{"formula": "(110) surface of molybdenum with a 2×1 superstructure of oxygen in threefold hollows at half-monolayer coverage", "case": "I atom (bonded to 3 Mo of the surface; one of 2 alike) of reacted SiH2I2 (split into SiH2 (on O) and 2 × I (on Mo)), at a coverage of 0.89/nm²", "xc": "r2SCAN on r2SCAN+rVV10 geometries", "remark": "other products may be lower", "ground-state Bader charge of I [e]": -0.34, "atoms-in-molecules (AIM) charge on I with the core vacancy present and its charge counted [e]": 0.04, "adsorbate Bader electron gain in the core-hole state (overstates charge transfer)": 0.66, "full span of initial-state I 3d5/2 XPS shifts within the set of like atoms (highest − lowest) [eV]": 0.13}
{"formula": "Si(100)-(2×1) with two H atoms per dimer, one at each end", "case": "I atom (in H2ISi; bonded to Si) of the adsorbed product of the step Si-H* + SiH2I2 → Si-SiH2I* + HI, at a coverage of 0.85/nm²", "xc": "r2SCAN on r2SCAN+rVV10 geometries", "remark": "the product may have lower forms", "ground-state Bader charge of I [e]": -0.56, "atoms-in-molecules (AIM) charge on I with the core vacancy present and its charge counted [e]": 0.10, "adsorbate Bader electron gain in the core-hole state (overstates charge transfer)": 0.48}
{"formula": "bare alpha-Al2O3 (0001)", "case": "I atom (bonded to Hf, and to Al of the surface; one of 3 alike) of intact adsorbed HfI4, at a coverage of 0.73/nm²", "xc": "r2SCAN on r2SCAN+rVV10 geometries", "remark": "at best metastable, as a reacted form is lower", "ground-state Bader charge of I [e]": -0.64, "atoms-in-molecules (AIM) charge on I with the core vacancy present and its charge counted [e]": 0.04, "adsorbate Bader electron gain in the core-hole state (overstates charge transfer)": 0.19, "full span of initial-state I 3d5/2 XPS shifts within the set of like atoms (highest − lowest) [eV]": 0.36}
{"formula": "Ru(0001) with a quarter monolayer of atomic oxygen adsorbed at hcp hollows in a (2×2) arrangement", "case": "I atom (bonded to Si, and to Ru of the surface) of intact adsorbed SiH2I2, at a coverage of 0.99/nm²", "xc": "r2SCAN on r2SCAN+rVV10 geometries", "remark": "at best metastable, as a reacted form is lower", "ground-state Bader charge of I [e]": -0.24, "atoms-in-molecules (AIM) charge on I with the core vacancy present and its charge counted [e]": 0.08, "adsorbate Bader electron gain in the core-hole state (overstates charge transfer)": 0.66}